According to r2SCAN+rVV10, one NH3 molecule in borosilicate glass with four B to 15 Si (modelled as Si30B8O72) (at one cell's bottleneck, in a ring of 7 Si, 1 B and 8 O atoms, centred 1.77 Å from the nearest atom of the undisturbed glass, closest contact H to O 2.14 Å) (remark: the glass is a bond-switching model; a lower path may be missing) has a length of the hop over the barrier of 4.2 Å, a largest net move of an atom of the glass in the hop over the barrier of 0.4 Å, a barrier of that single hop from its shallower side (at coarser settings) of 0.82 eV and a barrier of that single hop from its deeper side (at coarser settings) of 1.65 eV. At the r2SCAN+rVV10 level, one triplet O2 molecule in a-SiOₓ (x = 1.5, Si₄₄O₆₆ model) (at one cell's bottleneck, in a ring of 10 Si and 9 O atoms, centred 2.49 Å from the nearest atom of the undisturbed glass, closest contact O to O 2.65 Å) (remark: the glass is a bond-switching model; the search can miss sites where the gas takes an electron or reacts) shows a length of the hop over the barrier of 4.3 Å, a largest net move of an atom of the glass in the hop over the barrier of 0.1 Å, a barrier of that single hop from its shallower side (at coarser settings) of 0.06 eV and a barrier of that single hop from its deeper side (at coarser settings) of 0.20 eV.